Calculated properties

1. Ba2Mn2ZnAs2O2 (I4/mmm): r2SCAN density 5.97 g/cm³, cohesive energy 4.16 eV/atom
2. La2NiH6 (P3m1, #156): DD-r2SCANH with spin-orbit coupling computed band gap 1.63 eV
3. LaPd2Zn (Cmcm, #63): PBE net magnetic moment 0.00 μB per atom
4. lanarkite-type Pb2MoO5: r2SCAN density 7.01 g/cm³, energy above competing phases -4 meV/atom, cohesive energy 4.98 eV/atom [measured: density 7.1 g/cm³ (single crystal)]
5. Tl2MnO4 (C2/m, #12): r2SCAN+rVV10 largest atomic moment 1.38 μB, magnetisation 0.00 T, lead of parallel spins over the best other order -13.7 meV per magnetic atom
6. NaFePdF6 (R3, #146), double counting: following, kelvin: 600: PBEsol+DMFT at 600 K, paramagnetic paramagnet's gap by DMFT 4.1 eV, paramagnet's largest lasting local moment along one axis by DMFT 4.8 μB, largest instantaneous local moment along one axis by DMFT 4.84 μB
7. Li2MnOSe (Imma, #74): r2SCAN largest atomic moment 3.78 μB, magnetisation 0.00 T, lead of parallel spins over the best other order -216 meV per magnetic atom
8. CuTaF6 (I4/m, #87): r2SCAN volume 16.1 Å³ per atom